Computed values

## low-cristobalite SiO2(101) (single-silanol coverage: 4.9 nm⁻²), band of the bend of OH bonded to Hf and Si (one mode per cell) at the reacting site after the step Hf-O-H* + Ti(OMe)4 → Hf-O-Ti(OMe)3* + MeOH (earlier: HfCl4 binds at O-H and loses Cl as HCl, then H2O replaces the grafted group's Cl with OH, releasing HCl (three times)), A_cell = 1.6 nm²
PBEsol results
remark: not checked against measurements; the product may have lower forms; rough, from few k-points
total in-plane IR intensity per cell (both components added): 240 km/mol